* InGaZnO₄ (amorphous, 6.9 surface OH per nm²), surface O atom (bonded to Ga and Zn, and to Ga of the adsorbate; 0.6 Å below the adsorbate-free surface's top heavy atom) beside reacted GaMe3 (split into C2H6Ga (on O) and CH3 (on Ga)), surface coverage 0.86 nm⁻²: r2SCAN ΔSCF on r2SCAN+rVV10 geometries (remark: its lab check passed, but had no case like this; one small patch, and a learned potential made the glass; the surface is metastable, as it has a lower form; other products may be lower) O 1s BE (vs. E_vac of the adsorbate-free surface, one-point calibration to experiment) 535.15 eV, O 1s chemical shift referenced to the substrate's own O 1s line 0.61 eV, ΔBE_initial(O 1s) vs. substrate peak 0.10 eV, final-state contribution to the O 1s core-level shift relative to the substrate peak 0.51 eV
* α-cristobalite SiO₂(101) surface with 4.9 single silanol groups per nm², O atom (in C6H18N3O3Sn; bonded to 2 O) of the adsorbed product of the step O-Sn(NMe2)3* + O3 → O-Sn(NMe2)2(NMeCH2-OOOH)* (earlier: Sn(NMe2)4 binds at O-H and loses NMe2 as HNMe2), surface coverage 0.61 nm⁻²: PBEsol ΔSCF on r2SCAN+rVV10 geometries (remark: its lab check passed, but had no case like this; the product may have lower forms; less sure, as electrons probably drifted into a level that the hole pulls down) O 1s BE (vs. E_vac of the adsorbate-free surface, one-point calibration to experiment) 540.97 eV, O 1s chemical shift referenced to the substrate's own O 1s line 3.03 eV